Relaxed structures from a DFT study of these cases:
- tetrakis(dimethylamido)hafnium adsorbed on a full inhibitor layer of tris(dimethylamino)(methyl)silane (bound by SiMe(NMe2)3 → SiC5H15N2* + C2H6N*; 1.3 per nm²) on bare W(110)
- the reaction Hf(NMe2)4 → C8H23HfN4* + H* (by C-H scission; Hf(NMe2)4 = tetrakis(dimethylamido)hafnium) at a full inhibitor layer of tris(dimethylamino)(methyl)silane (bound by SiMe(NMe2)3 → SiC5H15N2* + C2H6N*; 1.3 per nm²) on bare W(110)
- the reaction Hf(NMe2)4 → Hf(NMe2)3* + NMe2* (Hf(NMe2)4 = tetrakis(dimethylamido)hafnium) at a full inhibitor layer of tris(dimethylamino)(methyl)silane (bound by SiMe(NMe2)3 → SiC5H15N2* + C2H6N*; 1.3 per nm²) on bare W(110)
- the reaction [C5H15N2Si]* + Hf(NMe2)4 → NMe2* + [C5H15N2Si]Hf(NMe2)3* (Hf(NMe2)4 = tetrakis(dimethylamido)hafnium) at a full inhibitor layer of tris(dimethylamino)(methyl)silane (bound by SiMe(NMe2)3 → SiC5H15N2* + C2H6N*; 1.3 per nm²) on bare W(110)
- tetrakis(dimethylamido)hafnium adsorbed on a full inhibitor layer of tris(dimethylamino)(methyl)silane (bound by SiMe(NMe2)3 → SiC5H15N2* + C2H6N*; 1.3 per nm²), less one molecule per cell, on bare W(110)
- the reaction Hf(NMe2)4 → C8H23HfN4* + H* (by C-H scission; Hf(NMe2)4 = tetrakis(dimethylamido)hafnium) at a full inhibitor layer of tris(dimethylamino)(methyl)silane (bound by SiMe(NMe2)3 → SiC5H15N2* + C2H6N*; 1.3 per nm²), less one molecule per cell, on bare W(110)

They can include metastable forms and reference structures, such as a clean host or a free molecule. Learned potentials proposed many of the starting structures, and made any amorphous part.

A slab (C22H66HfN10Si2W84), relaxed in r2SCAN+rVV10 with the first 42 atoms held:
185
Lattice="12.9382 0 0 -5.9863 11.47 0 0 0 30" pbc="T T F"
W 3.862 0.273 6
W 11.586 0.819 6
W 6.373 1.365 6
W 1.159 1.912 6
W 8.883 2.458 6
W 3.669 3.004 6
W -1.545 3.55 6
W 6.179 4.096 6
W 0.965 4.643 6
W 8.69 5.189 6
W 3.476 5.735 6
W -1.738 6.281 6
W 5.986 6.827 6
W 0.772 7.374 6
W 8.497 7.92 6
W 3.283 8.466 6
W -1.931 9.012 6
W 5.793 9.558 6
W 0.579 10.104 6
W -4.635 10.651 6
W 3.09 11.197 6
W 0 0 8.235
W 7.724 0.546 8.235
W 2.51 1.092 8.235
W 10.235 1.639 8.235
W 5.021 2.185 8.235
W -0.193 2.731 8.235
W 7.531 3.277 8.235
W 2.317 3.823 8.235
W 10.042 4.37 8.235
W 4.828 4.916 8.235
W -0.386 5.462 8.235
W 7.338 6.008 8.235
W 2.124 6.554 8.235
W -3.09 7.101 8.235
W 4.635 7.647 8.235
W -0.579 8.193 8.235
W 7.145 8.739 8.235
W 1.931 9.285 8.235
W -3.283 9.832 8.235
W 4.441 10.378 8.235
W -0.772 10.924 8.235
W 3.856 0.258 10.477
W 11.593 0.843 10.469
W 6.352 1.352 10.458
W 1.161 1.917 10.463
W 8.896 2.468 10.478
W 3.677 3.018 10.468
W -1.537 3.563 10.495
W 6.189 4.105 10.47
W 0.969 4.628 10.467
W 8.695 5.189 10.466
W 3.469 5.738 10.461
W -1.758 6.269 10.47
W 5.985 6.824 10.485
W 0.776 7.388 10.48
W 8.492 7.912 10.481
W 3.277 8.469 10.471
W -1.917 9.03 10.481
W 5.788 9.553 10.452
W 0.581 10.111 10.488
W -4.634 10.643 10.472
W 3.088 11.177 10.465
W 0.008 0.03 12.579
W 2.512 1.102 12.593
W 10.238 1.627 12.62
W 5.036 2.178 12.585
W 7.553 3.247 12.577
W 2.354 3.849 12.608
W 2.123 6.55 12.611
W -3.093 7.059 12.574
W 4.642 7.684 12.595
W -0.587 8.193 12.606
W 4.454 10.392 12.588
W 7.728 0.547 12.653
W 4.858 4.916 12.705
W -0.377 5.475 12.661
W 7.314 5.999 12.722
W 7.161 8.71 12.677
W -3.335 9.868 12.709
W -0.167 2.698 12.774
W 10.045 4.338 12.799
W 1.928 9.26 12.783
W -0.824 10.9 12.798
N 5.985 5.504 14.501
N -4.642 9.328 14.453
H 5.398 7.543 14.705
H -5.667 11.189 14.728
Si -0.923 4.441 14.879
H -3.391 7.697 14.875
Si 1.154 11.07 14.892
H 6.647 3.547 14.987
H 1.807 4.04 15.008
H 9.97 2.02 15.099
N 0.016 2.874 15.1
N 10.216 4.133 15.111
N 1.957 9.411 15.085
N -0.683 10.982 15.091
H 5.275 1.636 15.221
H 3.802 10.467 15.231
H 2.029 2.296 15.321
C 5.417 6.599 15.291
H 0.437 7.953 15.332
C -5.239 10.351 15.301
C -4.197 8.263 15.354
H -1.197 8.945 15.381
H 3.714 0.83 15.464
C 1.396 3.163 15.536
C 6.145 4.398 15.457
H 3.9 8.712 15.465
H 11.65 1.272 15.609
H 8.563 2.94 15.569
H 8.56 5.339 15.58
H 4.411 6.356 15.649
H 7.936 7.569 15.615
C 4.786 0.767 15.671
C 9.648 2.901 15.661
H -2.82 6.159 15.656
H 2.055 7.421 15.724
C 3.301 9.597 15.672
H 5.163 4.048 15.803
C 1.365 8.271 15.798
C 9.604 5.232 15.875
C -1.33 9.911 15.859
H 6.884 9.939 15.915
H -2.402 10.117 15.877
C -0.478 1.851 16.043
H -4.488 10.806 15.965
H 6.047 6.837 16.164
H 0.337 1.167 16.272
H 6.719 4.717 16.34
H -3.786 8.677 16.286
C -0.402 5.387 16.443
H 0.655 5.632 16.356
C 7.623 0.446 16.533
H 8.703 0.551 16.628
H 7.19 1.443 16.605
H 1.436 3.381 16.614
H -0.941 6.326 16.57
H 9.913 2.776 16.72
H 4.949 0.791 16.757
H 3.232 9.743 16.758
H 1.201 8.501 16.862
H -0.961 9.883 16.895
H -0.795 2.308 16.989
H 9.673 5.037 16.954
H 3.005 5.137 16.951
H -0.533 4.779 17.347
H 1.277 11.328 17.387
H 4.247 2.991 17.528
H 2.229 1.172 17.793
C 2.963 5.324 18.036
H 2.062 5.908 18.233
H -4.87 11.326 18.199
H 3.838 5.944 18.287
C 1.92 0.494 18.595
C 4.151 3.312 18.577
H 5.061 3.876 18.833
N 2.95 4.095 18.792
H -3.213 11.303 18.82
H 10.855 3.927 18.868
H 4.144 2.401 19.191
H -0.722 6.031 19.37
H 11.461 2.39 19.514
C -1.559 3.459 19.717
N 1.481 1.23 19.758
N -0.252 4.034 19.921
Hf 1.612 3.243 20.061
C -0.311 5.454 20.212
H 0.693 5.849 20.418
H -5.781 11.185 20.503
H 10.733 3.592 20.6
C 1.054 0.341 20.819
H -0.928 5.665 21.098
H -4.126 11.133 21.136
H 4.247 3.853 21.549
H 0.737 0.908 21.699
N 2.212 3.567 21.986
C 3.569 3.842 22.407
H 0.276 3.364 22.773
H 3.652 4.82 22.906
H 3.938 3.085 23.116
C 1.3 3.553 23.109
H 1.298 4.514 23.646
H 1.562 2.775 23.842

A slab (C22H66HfN10Si2W84), relaxed in r2SCAN+rVV10 with the first 42 atoms held:
185
Lattice="12.9382 0 0 -5.9863 11.47 0 0 0 30" pbc="T T F"
W 3.862 0.273 6
W 11.586 0.819 6
W 6.373 1.365 6
W 1.159 1.912 6
W 8.883 2.458 6
W 3.669 3.004 6
W -1.545 3.55 6
W 6.179 4.096 6
W 0.965 4.643 6
W 8.69 5.189 6
W 3.476 5.735 6
W -1.738 6.281 6
W 5.986 6.827 6
W 0.772 7.374 6
W 8.497 7.92 6
W 3.283 8.466 6
W -1.931 9.012 6
W 5.793 9.558 6
W 0.579 10.104 6
W -4.635 10.651 6
W 3.09 11.197 6
W 0 0 8.235
W 7.724 0.546 8.235
W 2.51 1.092 8.235
W 10.235 1.639 8.235
W 5.021 2.185 8.235
W -0.193 2.731 8.235
W 7.531 3.277 8.235
W 2.317 3.823 8.235
W 10.042 4.37 8.235
W 4.828 4.916 8.235
W -0.386 5.462 8.235
W 7.338 6.008 8.235
W 2.124 6.554 8.235
W -3.09 7.101 8.235
W 4.635 7.647 8.235
W -0.579 8.193 8.235
W 7.145 8.739 8.235
W 1.931 9.285 8.235
W -3.283 9.832 8.235
W 4.441 10.378 8.235
W -0.772 10.924 8.235
W 3.856 0.255 10.479
W 11.592 0.844 10.469
W 6.352 1.352 10.457
W 1.162 1.916 10.462
W 8.896 2.468 10.479
W 3.678 3.017 10.467
W -1.536 3.563 10.496
W 6.189 4.106 10.47
W 0.97 4.628 10.466
W 8.694 5.189 10.466
W 3.468 5.738 10.46
W -1.758 6.269 10.469
W 5.985 6.824 10.486
W 0.776 7.388 10.48
W 8.493 7.912 10.481
W 3.277 8.469 10.471
W -1.916 9.028 10.481
W 5.788 9.554 10.451
W 0.581 10.11 10.49
W -4.633 10.642 10.472
W 3.088 11.177 10.465
W 0.007 0.03 12.578
W 2.516 1.098 12.589
W 10.236 1.63 12.622
W 5.037 2.177 12.584
W 7.554 3.249 12.577
W 2.356 3.845 12.607
W 2.126 6.549 12.612
W -3.088 7.059 12.574
W 4.638 7.685 12.595
W -0.587 8.191 12.61
W 4.449 10.395 12.589
W 7.73 0.549 12.652
W 4.859 4.917 12.705
W -0.372 5.475 12.659
W 7.313 6.005 12.723
W 7.147 8.725 12.677
W -3.331 9.845 12.716
W -0.166 2.699 12.774
W 10.047 4.34 12.8
W 1.926 9.261 12.784
W -0.822 10.9 12.798
N 5.985 5.494 14.5
N -4.686 9.363 14.458
H 5.398 7.529 14.728
H -5.419 11.37 14.661
Si -0.905 4.445 14.88
H 8.873 7.414 14.871
Si 1.162 11.078 14.892
H 6.658 3.535 14.966
H 1.818 4.011 15.018
H 9.953 2.062 15.135
N 0.013 2.866 15.105
N 10.229 4.169 15.114
N 1.951 9.413 15.084
N -0.674 11.004 15.093
H 5.31 1.659 15.2
H 3.81 10.444 15.233
H 2.019 2.266 15.333
C 5.411 6.579 15.301
H 0.413 7.973 15.328
C -5.216 10.459 15.257
H 3.737 0.876 15.443
C 6.164 4.385 15.448
C 8.566 8.304 15.417
H -1.221 8.977 15.403
C 1.395 3.14 15.545
H 3.882 8.688 15.475
H 11.644 1.262 15.601
H 8.559 3.008 15.591
H 8.593 5.39 15.614
H -2.784 6.215 15.588
H 4.401 6.331 15.645
C 4.807 0.801 15.657
C 9.643 2.954 15.683
H 2.025 7.421 15.721
C 3.295 9.583 15.675
H 5.19 4.031 15.814
C 1.344 8.279 15.796
H 6.802 10.171 15.785
C 9.65 5.294 15.865
C -1.33 9.948 15.876
H -2.399 10.172 15.905
H 7.682 8.035 16.011
H -4.475 10.802 15.998
C -0.505 1.857 16.052
H -3.581 8.601 16.116
H 6.034 6.797 16.183
H 0.306 1.185 16.329
H 6.756 4.701 16.32
C -0.371 5.387 16.442
H 0.689 5.62 16.353
C 7.645 0.455 16.527
H 8.726 0.558 16.613
H 7.215 1.453 16.602
H 1.435 3.359 16.623
H -0.901 6.331 16.567
H 4.965 0.837 16.744
H 9.904 2.841 16.745
H 3.225 9.734 16.761
H 9.765 5.138 16.947
H 1.182 8.509 16.859
H -0.95 9.921 16.908
H -0.86 2.33 16.977
H 3.022 5.15 16.997
H -0.505 4.783 17.349
H 1.306 11.339 17.386
H 4.312 3.038 17.645
H 2.324 1.181 17.821
C 2.938 5.343 18.078
H 2.016 5.905 18.241
H -4.769 11.313 18.173
H 3.787 5.988 18.355
C 1.99 0.496 18.607
C 4.161 3.367 18.684
H 10.84 3.83 18.82
N 2.931 4.119 18.841
H -3.143 11.319 18.873
H 5.044 3.957 18.975
H 4.152 2.463 19.309
H 11.497 2.302 19.437
H -0.853 5.971 19.414
N 1.48 1.223 19.747
C -1.572 3.361 19.667
N -0.294 3.985 19.914
Hf 1.586 3.231 20.075
C -0.427 5.391 20.246
H -5.815 11.168 20.411
H 10.697 3.443 20.538
H 0.552 5.829 20.481
C 0.998 0.325 20.777
H -1.069 5.543 21.126
H -4.197 11.118 21.135
H 0.631 0.884 21.642
H 4.152 4.06 21.62
N 2.148 3.569 22.009
C 3.467 3.95 22.464
H 0.218 3.197 22.753
H 3.449 4.91 23.003
C 1.222 3.439 23.114
H 3.896 3.204 23.151
H 1.146 4.373 23.692
H 1.526 2.648 23.817

A slab (C14H42N6Si2W84), relaxed in r2SCAN+rVV10 with the first 42 atoms held:
148
Lattice="12.9382 0 0 -5.9863 11.47 0 0 0 25" pbc="T T F"
W 3.862 0.273 6
W 11.586 0.819 6
W 6.373 1.365 6
W 1.159 1.912 6
W 8.883 2.458 6
W 3.669 3.004 6
W -1.545 3.55 6
W 6.179 4.096 6
W 0.965 4.643 6
W 8.69 5.189 6
W 3.476 5.735 6
W -1.738 6.281 6
W 5.986 6.827 6
W 0.772 7.374 6
W 8.497 7.92 6
W 3.283 8.466 6
W -1.931 9.012 6
W 5.793 9.558 6
W 0.579 10.104 6
W -4.635 10.651 6
W 3.09 11.197 6
W 0 0 8.235
W 7.724 0.546 8.235
W 2.51 1.092 8.235
W 10.235 1.639 8.235
W 5.021 2.185 8.235
W -0.193 2.731 8.235
W 7.531 3.277 8.235
W 2.317 3.823 8.235
W 10.042 4.37 8.235
W 4.828 4.916 8.235
W -0.386 5.462 8.235
W 7.338 6.008 8.235
W 2.124 6.554 8.235
W -3.09 7.101 8.235
W 4.635 7.647 8.235
W -0.579 8.193 8.235
W 7.145 8.739 8.235
W 1.931 9.285 8.235
W -3.283 9.832 8.235
W 4.441 10.378 8.235
W -0.772 10.924 8.235
W 3.858 0.262 10.471
W 11.592 0.845 10.467
W 6.355 1.349 10.464
W 1.167 1.931 10.473
W 8.895 2.465 10.475
W 3.673 3.016 10.478
W -1.534 3.564 10.493
W 6.19 4.096 10.457
W 0.962 4.622 10.482
W 8.688 5.188 10.457
W 3.474 5.73 10.473
W -1.754 6.268 10.472
W 5.989 6.831 10.471
W 0.774 7.381 10.487
W 8.499 7.928 10.472
W 3.279 8.468 10.461
W -1.914 9.031 10.477
W 5.79 9.559 10.461
W 0.58 10.108 10.498
W -4.633 10.642 10.475
W 3.086 11.179 10.462
W 0.001 0.045 12.564
W 2.536 1.101 12.604
W 10.203 1.635 12.594
W 5.04 2.138 12.577
W 7.515 3.29 12.592
W 7.324 6.008 12.62
W 2.13 6.577 12.593
W -3.084 7.077 12.565
W 4.663 7.662 12.605
W -0.594 8.168 12.62
W 4.448 10.384 12.59
W 7.703 0.559 12.662
W 2.385 3.791 12.717
W 4.825 4.972 12.685
W -0.382 5.448 12.685
W 7.147 8.716 12.694
W -3.341 9.858 12.7
W -0.162 2.725 12.799
W 10.016 4.359 12.78
W 1.96 9.252 12.766
W -0.798 10.885 12.808
N 3.694 4.428 14.468
N -4.739 9.464 14.464
H 0.542 0.033 14.59
H 4.863 2.68 14.791
H 2.521 6.168 14.84
Si -1.049 4.35 14.878
H -0.526 8.404 14.944
H 3.836 10.842 14.93
Si 1.111 11.014 14.886
H 8.94 7.606 15.035
N 10.053 4.24 15.085
N 2.174 9.52 15.109
N -0.671 10.526 15.074
H 9.456 2.196 15.158
N -0.292 2.7 15.154
C -5.342 10.571 15.19
H 1.596 3.62 15.343
C 3.268 5.53 15.334
H 4.241 9.135 15.288
H 11.128 1.23 15.352
C 4.36 3.477 15.357
H -2.796 6.308 15.44
H -2.112 9.047 15.383
H 8.194 3.365 15.461
H 8.515 5.598 15.518
C 8.412 8.435 15.484
C -1.042 9.185 15.524
C 3.534 9.945 15.496
H 1.59 1.881 15.62
C 9.255 3.145 15.647
H 4.115 6.166 15.624
H 6.62 10.292 15.605
H -2.523 11.325 15.647
H 4.792 1.01 15.679
H 1.082 7.773 15.656
C 1.032 2.807 15.792
C 9.568 5.446 15.77
H 5.147 3.98 15.937
H 7.457 8.056 15.873
C -1.466 11.456 15.897
C 11.889 1.72 15.955
H -4.692 10.902 16.018
H 3.656 2.998 16.053
C 1.829 8.445 16.062
H 2.791 5.146 16.25
H -0.37 0.952 16.32
H 2.726 7.858 16.263
H -3.948 8.833 16.333
C -0.496 5.305 16.432
H -0.891 6.32 16.438
C 7.401 0.503 16.501
H 6.853 1.446 16.514
H 0.59 5.381 16.451
H 8.459 0.742 16.604
H -0.788 9.032 16.583
H 3.583 10.2 16.565
H 9.404 3.057 16.733
H 11.435 2.192 16.834
H 0.937 2.978 16.874
H 9.674 5.345 16.859
H 1.484 8.857 17.019
H -1.312 11.26 16.966
H -0.822 4.805 17.353
H 1.115 11.389 17.379

A slab (C22H66HfN10Si2W84), relaxed in r2SCAN+rVV10 with the first 42 atoms held:
185
Lattice="12.9382 0 0 -5.9863 11.47 0 0 0 30" pbc="T T F"
W 3.862 0.273 6
W 11.586 0.819 6
W 6.373 1.365 6
W 1.159 1.912 6
W 8.883 2.458 6
W 3.669 3.004 6
W -1.545 3.55 6
W 6.179 4.096 6
W 0.965 4.643 6
W 8.69 5.189 6
W 3.476 5.735 6
W -1.738 6.281 6
W 5.986 6.827 6
W 0.772 7.374 6
W 8.497 7.92 6
W 3.283 8.466 6
W -1.931 9.012 6
W 5.793 9.558 6
W 0.579 10.104 6
W -4.635 10.651 6
W 3.09 11.197 6
W 0 0 8.235
W 7.724 0.546 8.235
W 2.51 1.092 8.235
W 10.235 1.639 8.235
W 5.021 2.185 8.235
W -0.193 2.731 8.235
W 7.531 3.277 8.235
W 2.317 3.823 8.235
W 10.042 4.37 8.235
W 4.828 4.916 8.235
W -0.386 5.462 8.235
W 7.338 6.008 8.235
W 2.124 6.554 8.235
W -3.09 7.101 8.235
W 4.635 7.647 8.235
W -0.579 8.193 8.235
W 7.145 8.739 8.235
W 1.931 9.285 8.235
W -3.283 9.832 8.235
W 4.441 10.378 8.235
W -0.772 10.924 8.235
W 3.858 0.261 10.47
W 11.589 0.843 10.466
W 6.354 1.35 10.463
W 1.165 1.928 10.469
W 8.891 2.464 10.475
W 3.672 3.017 10.477
W -1.536 3.563 10.491
W 6.188 4.096 10.463
W 0.962 4.622 10.477
W 8.689 5.188 10.462
W 3.473 5.731 10.47
W -1.753 6.269 10.471
W 5.99 6.834 10.475
W 0.777 7.38 10.489
W 8.499 7.928 10.474
W 3.279 8.467 10.464
W -1.913 9.03 10.478
W 5.791 9.559 10.46
W 0.581 10.107 10.499
W -4.633 10.642 10.473
W 3.084 11.179 10.463
W -0.002 0.044 12.56
W 2.525 1.093 12.603
W 10.196 1.639 12.594
W 5.024 2.119 12.574
W 7.51 3.268 12.613
W 7.328 6.024 12.634
W 2.139 6.571 12.595
W -3.079 7.08 12.568
W 4.67 7.666 12.61
W -0.59 8.163 12.622
W 4.449 10.39 12.59
W 7.7 0.561 12.665
W 2.379 3.781 12.706
W 4.802 4.975 12.704
W -0.372 5.448 12.684
W 7.152 8.712 12.7
W -3.339 9.866 12.703
W -0.166 2.719 12.793
W 10.024 4.36 12.766
W 1.957 9.25 12.763
W -0.799 10.878 12.81
H 6.547 4.677 13.749
N 3.652 4.393 14.469
N -4.716 9.478 14.465
H 0.49 0.02 14.601
H 4.889 2.685 14.761
Si -1.041 4.34 14.864
H 2.409 6.075 14.862
H 3.836 10.847 14.926
Si 1.126 11.017 14.883
H -3.832 7.689 15.042
H -0.553 8.42 14.971
N -0.32 2.675 15.15
N 10.063 4.266 15.085
N 2.179 9.521 15.108
N -0.655 10.544 15.09
H 9.388 2.251 15.196
H 4.248 9.133 15.247
C -5.341 10.566 15.201
H 11.05 1.258 15.321
C 4.308 3.423 15.336
C 3.195 5.474 15.346
H 1.582 3.554 15.361
H 8.583 5.697 15.449
H -2.702 6.334 15.397
H -2.115 9.096 15.433
H 8.178 3.471 15.498
C 8.482 8.457 15.477
C 3.544 9.939 15.481
H 1.542 1.812 15.612
H 4.013 6.146 15.632
C -1.041 9.213 15.556
H 6.639 10.256 15.637
H -2.489 11.408 15.635
H 4.874 1.036 15.708
C 9.232 3.212 15.675
C 9.619 5.503 15.734
H 1.067 7.789 15.659
C 1.001 2.745 15.795
H 7.553 7.986 15.819
C 4.555 0.022 15.906
C 11.828 1.71 15.933
H 3.591 2.867 15.955
H 5.034 3.921 15.995
H -4.684 10.92 16.014
C 1.836 8.443 16.055
H 2.727 7.838 16.231
H -0.461 0.91 16.285
H 2.745 5.067 16.269
H 6.445 5.761 16.258
C -0.479 5.272 16.433
H -0.821 6.307 16.432
H -3.952 8.89 16.355
C 7.434 0.519 16.494
H 6.948 1.496 16.45
H 0.609 5.291 16.479
H 8.502 0.7 16.618
H -0.775 9.064 16.614
H 3.613 10.175 16.555
H 11.389 2.184 16.82
H 9.39 3.136 16.761
H 9.699 5.422 16.829
H 5.621 8.014 16.777
H 0.904 2.9 16.88
H 1.519 8.855 17.024
H -1.306 11.279 16.977
H -0.855 4.789 17.344
C 6.586 5.738 17.349
H 1.085 11.463 17.385
H 7.497 6.302 17.577
C 5.105 7.549 17.61
H 6.734 4.702 17.663
N 5.441 6.327 18.031
H 5.578 2.256 18.112
H 4.283 8.072 18.082
H 4.039 3.119 18.196
H 1.242 6.573 18.451
C 4.794 2.598 18.803
H 0.927 4.118 18.824
H 4.305 1.708 19.226
H 2.536 7.393 19.338
C 1.82 6.564 19.385
N 2.504 5.298 19.588
C 1.572 4.196 19.709
Hf 4.523 5.314 19.663
H 2.104 3.25 19.828
N 5.32 3.473 19.836
H 7.177 2.495 20.046
H 1.127 6.783 20.21
H 0.915 4.324 20.581
H 7.061 6.177 20.579
C 6.323 2.832 20.651
H 5.923 1.949 21.168
N 5.074 6.477 21.215
H 6.725 7.807 21.173
C 6.496 6.743 21.33
H 6.694 3.525 21.408
H 3.231 7.013 22.049
H 4.441 8.312 22.044
C 4.294 7.229 22.17
H 6.884 6.457 22.318
H 4.573 6.982 23.204

A slab (C22H66HfN10Si2W84), relaxed in r2SCAN+rVV10 with the first 42 atoms held:
185
Lattice="12.9382 0 0 -5.9863 11.47 0 0 0 30" pbc="T T F"
W 3.862 0.273 6
W 11.586 0.819 6
W 6.373 1.365 6
W 1.159 1.912 6
W 8.883 2.458 6
W 3.669 3.004 6
W -1.545 3.55 6
W 6.179 4.096 6
W 0.965 4.643 6
W 8.69 5.189 6
W 3.476 5.735 6
W -1.738 6.281 6
W 5.986 6.827 6
W 0.772 7.374 6
W 8.497 7.92 6
W 3.283 8.466 6
W -1.931 9.012 6
W 5.793 9.558 6
W 0.579 10.104 6
W -4.635 10.651 6
W 3.09 11.197 6
W 0 0 8.235
W 7.724 0.546 8.235
W 2.51 1.092 8.235
W 10.235 1.639 8.235
W 5.021 2.185 8.235
W -0.193 2.731 8.235
W 7.531 3.277 8.235
W 2.317 3.823 8.235
W 10.042 4.37 8.235
W 4.828 4.916 8.235
W -0.386 5.462 8.235
W 7.338 6.008 8.235
W 2.124 6.554 8.235
W -3.09 7.101 8.235
W 4.635 7.647 8.235
W -0.579 8.193 8.235
W 7.145 8.739 8.235
W 1.931 9.285 8.235
W -3.283 9.832 8.235
W 4.441 10.378 8.235
W -0.772 10.924 8.235
W 3.859 0.26 10.47
W 11.589 0.843 10.467
W 6.354 1.349 10.464
W 1.166 1.929 10.47
W 8.892 2.464 10.475
W 3.672 3.017 10.477
W -1.536 3.563 10.492
W 6.188 4.095 10.462
W 0.962 4.621 10.478
W 8.688 5.188 10.462
W 3.473 5.73 10.47
W -1.753 6.269 10.471
W 5.99 6.833 10.474
W 0.777 7.381 10.488
W 8.498 7.928 10.473
W 3.28 8.467 10.463
W -1.913 9.03 10.478
W 5.791 9.559 10.459
W 0.581 10.107 10.499
W -4.633 10.642 10.474
W 3.084 11.179 10.462
W -0.003 0.044 12.561
W 2.525 1.093 12.603
W 10.196 1.638 12.594
W 5.023 2.12 12.575
W 7.51 3.267 12.612
W 7.328 6.023 12.634
W 2.138 6.571 12.593
W -3.079 7.08 12.568
W 4.67 7.667 12.607
W -0.59 8.164 12.621
W 4.447 10.39 12.59
W 7.701 0.561 12.663
W 2.379 3.784 12.709
W 4.802 4.975 12.704
W -0.373 5.45 12.683
W 7.15 8.713 12.697
W -3.341 9.864 12.703
W -0.165 2.719 12.793
W 10.025 4.36 12.767
W 1.956 9.25 12.762
W -0.8 10.878 12.812
H 6.546 4.676 13.75
N 3.654 4.401 14.472
N -4.719 9.477 14.464
H 0.494 0.021 14.6
H 4.888 2.693 14.764
Si -1.04 4.341 14.864
H 2.423 6.091 14.863
H 3.846 10.821 14.928
Si 1.129 11.015 14.881
H -3.846 7.682 15.043
H -0.585 8.428 14.983
N 10.063 4.264 15.086
N 2.174 9.514 15.108
N -0.656 10.554 15.095
H 9.396 2.245 15.193
N -0.316 2.677 15.151
C -5.341 10.566 15.2
H 11.061 1.25 15.324
C 4.309 3.43 15.34
C 3.203 5.485 15.348
H 4.238 9.105 15.265
H 1.583 3.561 15.36
H -2.71 6.332 15.401
H -2.134 9.127 15.448
H 8.181 3.46 15.499
H 8.578 5.688 15.457
C 8.46 8.446 15.472
C 3.541 9.92 15.487
H 1.548 1.819 15.611
H 4.026 6.151 15.635
C -1.058 9.23 15.567
H 6.637 10.259 15.635
H -2.478 11.446 15.638
H 4.902 1.054 15.71
C 9.237 3.206 15.674
C 9.616 5.498 15.738
H 1.048 7.789 15.651
C 1.005 2.751 15.795
H 7.522 7.969 15.784
C 4.567 0.045 15.909
C 11.835 1.709 15.936
H 3.591 2.874 15.958
H 5.033 3.929 16.001
H -4.683 10.918 16.014
C 1.816 8.44 16.055
H 2.703 7.832 16.243
H -0.449 0.916 16.292
H 2.75 5.083 16.272
H 6.422 5.765 16.289
C -0.479 5.277 16.431
H -0.826 6.31 16.427
H -3.994 8.871 16.366
C 7.451 0.513 16.492
H 6.965 1.49 16.46
H 0.609 5.301 16.476
H 8.52 0.69 16.611
H -0.791 9.082 16.625
H 3.603 10.164 16.558
H 11.392 2.183 16.82
H 9.397 3.128 16.76
H 9.7 5.415 16.832
H 0.908 2.905 16.879
H 5.682 8.072 16.911
H 1.49 8.856 17.019
H -1.296 11.301 16.98
H -0.853 4.794 17.344
C 6.575 5.743 17.379
H 1.107 11.446 17.38
H 7.485 6.313 17.597
H 6.729 4.708 17.693
C 5.107 7.561 17.675
N 5.43 6.326 18.07
H 4.266 8.067 18.133
H 5.586 2.247 18.155
H 4.058 3.133 18.182
H 1.231 6.585 18.471
C 4.783 2.601 18.817
H 0.924 4.096 18.816
H 4.266 1.718 19.222
C 1.801 6.561 19.41
H 2.522 7.387 19.381
N 2.479 5.291 19.605
C 1.55 4.187 19.713
Hf 4.497 5.316 19.694
H 2.085 3.246 19.852
N 5.279 3.471 19.868
H 7.114 2.475 20.169
H 1.103 6.772 20.233
H 0.874 4.319 20.57
H 7.001 6.271 20.622
C 6.238 2.827 20.732
H 5.802 1.951 21.234
N 5.012 6.425 21.297
C 6.422 6.74 21.427
H 6.605 7.822 21.367
H 6.579 3.521 21.502
H 3.159 6.777 22.198
C 4.21 7.035 22.333
H 4.3 8.131 22.322
H 6.833 6.381 22.381
H 4.517 6.694 23.332
